First-principles data

1. Sc5Si4 (space group Cmce): r2SCAN G 35 GPa, Young's modulus 94 GPa
2. HoNiHg (space group P-62m, #189): r2SCAN G 33 GPa, Young's modulus 89 GPa
3. Rb2VO3 (space group Cmce): r2SCAN+U G 16 GPa, Young's modulus 43 GPa
4. ZrNbN<sub>2</sub> (space group P4/mmm, #123): r2SCAN+rVV10 G 155 GPa, Young's modulus 396 GPa
5. wolframite-type zinc tungsten oxide: PBEsol G 54 GPa, Young's modulus 146 GPa
6. Al<sub>7</sub>C<sub>3</sub>N<sub>3</sub> (space group P6<sub>3</sub>mc, #186): PBEsol G 102 GPa, Young's modulus 256 GPa
7. Hg<sub>8</sub>Cd<sub>3</sub>PtTe<sub>8</sub>S<sub>4</sub> (space group Cm, #8): r2SCAN+rVV10 G 13 GPa, Young's modulus 36 GPa
8. Zr<sub>3</sub>Nb<sub>2</sub>Ge<sub>3</sub> (space group P6<sub>3</sub>/mcm, #193): r2SCAN G 73 GPa, Young's modulus 188 GPa
9. SrPd5 (space group P6/mmm): LDA G 61 GPa, Young's modulus 161 GPa
10. Na<sub>2</sub>NiSiO<sub>4</sub> (space group Pc, #7): r2SCAN+U G 17 GPa, Young's modulus 47 GPa
11. Na2HgSiTe4 (space group C2): r2SCAN+rVV10 G 10 GPa, Young's modulus 25 GPa
12. Mg<sub>16</sub>Hf<sub>7</sub>MoO<sub>32</sub> (space group C2/m, #12): r2SCAN G 64 GPa, Young's modulus 166 GPa